DFT results

Formula  Space group  System  Method  Result
Nb7 O21 Sr6 (10-11) surface  R-3, #148  top layer SrO, then NbO2 and O and, on the other side, top layer NbO2, then SrO, NbO2, SrO, NbO2 and SrO  r2SCAN  γ_avg 1.45 J m⁻²; isotropic part of the mean tensile surface stress 1.1 N/m
La3 O1 Zn1 (011) surface  Imma, #74  top layer O, then La and, on the other side, top layer La, then Zn  r2SCAN+rVV10  γ_avg 1.15 J m⁻²; isotropic part of the mean tensile surface stress 1.0 N/m
AlTi4N3  P63/mmc  (10-11) surface, ending in N (out of TiN) over N, Ti, Ti (out of TiN) and Ti and, on the other side, ending in N (out of TiN) over N, N, Ti, Ti (out of TiN) and Ti  r2SCAN  γ_avg 2.78 J m⁻²; isotropic part of the mean tensile surface stress 0.3 N/m
Ca6Al7O16  I-43d  (110) surface, ending in O over CaAlO, CaO, half a plane of O and Al and, on the other side, ending in half a plane of O over O  r2SCAN  γ_avg 1.25 J m⁻²; isotropic part of the mean tensile surface stress 0.5 N/m
Ba2 Ni1 Rh1 (0001) surface  R3m, #160  top layer Ba, then NiRh  r2SCAN+rVV10  γ_avg 0.29 J m⁻²; energy per unit area to cleave the crystal 35.8 meV Å⁻²; isotropic part of the mean tensile surface stress -0.2 N/m
LaMnCoSi2  I-4m2  (101) surface, ending in Si over Co and, on the other side, ending in Si over Mn  r2SCAN  γ_avg 1.62 J m⁻²; isotropic part of the mean tensile surface stress 0.8 N/m
Cd1 Ge2 Mg1 P4 (101) surface  I-4, #82  top layer a half-occupied layer of P, then Cd and, on the other side, top layer a half-occupied layer of P, then Mg  r2SCAN  γ_avg 0.86 J m⁻²; unoccupied surface-state depth (E_c − E_ss) 1.04 eV; isotropic part of the mean tensile surface stress 2.4 N/m
Cr1 Ge3 La1 (10-11) surface  P63/mmc, #194  top layer Ge, then La and, on the other side, top layer 2 Ge, then Cr  r2SCAN  γ_avg 1.11 J m⁻²; isotropic part of the mean tensile surface stress 1.0 N/m
Ag2MgGeS4  I-4  (112) surface, ending in S over 2 S and, on the other side, ending in S over Ag2MgGe  r2SCAN  γ_avg 0.58 J m⁻²; energy of filled surface states above the top of the valence band 0.49 eV; isotropic part of the mean tensile surface stress 0.0 N/m
N3 Y1 Zr2 (101) surface  I4/mmm, #139  top layer Y, then N and, on the other side, top layer N, then Zr, N and Zr  r2SCAN  γ_avg 2.49 J m⁻²; isotropic part of the mean tensile surface stress 0.9 N/m
Ir3 Y5 (10-10) surface  P63/mcm, #193  top layer Y, then Y and Ir and, on the other side, top layer YIr, then Y  r2SCAN  γ_avg 1.25 J m⁻²; isotropic part of the mean tensile surface stress 1.2 N/m
Ca1 Ni1 Si2 (010) surface  Cmcm, #63  top layer Ni, then 2 Si and, on the other side, top layer Ca, then Si  r2SCAN  γ_avg 1.54 J m⁻²; isotropic part of the mean tensile surface stress 0.9 N/m
orthorhombic molybdenum nickel boride (011) surface  -  top layer Ni, then MoB and, on the other side, top layer MoB, then MoB  r2SCAN  γ_avg 3.53 J m⁻²; isotropic part of the mean tensile surface stress 3.6 N/m
Lu3AlO6  R-3  (10-11) surface, ending in half a plane of Lu over O  r2SCAN  γ_avg 1.55 J m⁻²; energy of filled surface states above the top of the valence band 0.68 eV; unoccupied surface-state depth (E_c − E_ss) 1.29 eV; isotropic part of the mean tensile surface stress 1.7 N/m
As1 P3 Si2 Zn2 (11-1) surface  C2, #5  top layer ZnSiAsP, then ZnP and, on the other side, top layer SiP, then ZnP  r2SCAN  γ_avg 0.91 J m⁻²; unoccupied surface-state depth (E_c − E_ss) 0.59 eV; isotropic part of the mean tensile surface stress 0.8 N/m
Ag2 Ge1 Te3 (11-1) surface  Cc, #9  top layer Ag, then Ag and Te and, on the other side, top layer Te, then Te and AgGe  r2SCAN+rVV10  γ_avg 0.41 J m⁻²; isotropic part of the mean tensile surface stress 0.1 N/m
ZrTi4N  C2/c  (001) surface, ending in Zr over Ti and, on the other side, ending in Ti over Ti and N  r2SCAN  γ_avg 2.36 J m⁻²; isotropic part of the mean tensile surface stress 1.8 N/m
Cu8 O7 (001) surface  Cm, #8  top layer O, then O and 4 Cu and, on the other side, top layer 2 O, then 3 Cu  r2SCAN  γ_avg 0.80 J m⁻²; isotropic part of the mean tensile surface stress 0.7 N/m
C5 Nb1 Zr4 (101) surface  I4/mmm, #139  top layer C, then Nb and, on the other side, top layer Zr, then C, Zr, C, Zr, C and Zr  r2SCAN  γ_avg 3.54 J m⁻²; isotropic part of the mean tensile surface stress 0.3 N/m
N1 Ta3 Zn1 (001) surface  Cmcm, #63  top layer TaZn, then Ta and, on the other side, top layer Ta, then N  r2SCAN  γ_avg 2.49 J m⁻²; isotropic part of the mean tensile surface stress 5.4 N/m
BaIr2Cu  R3m  (01-12) surface, ending in Cu over BaIr and, on the other side, ending in Ir over BaIr  r2SCAN  γ_avg 1.43 J m⁻²; isotropic part of the mean tensile surface stress 0.9 N/m
Ba3 O7 Ru1 Zr1 (001) surface  I4mm, #107  top layer O, then Ba and RuO2 and, on the other side, top layer O, then Ba and ZrO2  r2SCAN  γ_avg 0.50 J m⁻²; isotropic part of the mean tensile surface stress 0.7 N/m
Pd2 Pt5 Zr1 (001) surface  I4/mmm, #139  top layer Pd, then Pd and, on the other side, top layer 2 Pt, then ZrPt  r2SCAN  γ_avg 1.79 J m⁻²; isotropic part of the mean tensile surface stress 2.0 N/m
Al3 Cu1 La1 (101) surface  I4mm, #107  top layer a half-occupied layer of La, then Al and Cu and, on the other side, top layer a half-occupied layer of La, then Al and Al  r2SCAN  γ_avg 1.49 J m⁻²; isotropic part of the mean tensile surface stress 0.9 N/m